compound; space group; system; method; remark; result
ferroelectric orthorhombic hafnium(IV) oxide; -; vacancy–vacancy complex (V(O)–V(O)), charge -1, spin 1/2, on the O site with 4 Hf at a mean 2.18 Å and the O site with 4 Hf at a mean 2.18 Å, about C1 symmetry, nucleus: O with 3 Hf at 2.02 to 2.16 Å, 3.59 Å from the atom with the most spin; PBEsol on HSE06 geometries; "this charge is never the stable one; the electron may be partly the host's own"; "isotropic ¹⁷O HFCC -10.3 MHz; anisotropic ¹⁷O hyperfine coupling constant b (A∥ = a + 2b) -2.81 MHz; CQ(¹⁷O) 1.57 MHz; net spin within the atom's Voronoi cell 0.041 electrons"
α-quartz silicon(IV) oxide; #154; carbon–gallium complex (C(Si)–Ga(Si)), charge 0, spin 1/2, about C1 symmetry, nucleus: O with 2 Si at 1.60 to 1.62 Å, 2.58 Å from the atom with the most spin; HSE06 hybrid DFT; -; "isotropic ¹⁷O HFCC -2.67 MHz; anisotropic ¹⁷O hyperfine coupling constant b (A∥ = a + 2b) -8.89 MHz; CQ(¹⁷O) -5.28 MHz; asymmetry parameter η 0.42; net spin within the atom's Voronoi cell 0.045 electrons; site-projected net spin of s character (PAW sphere) 0.001 electrons"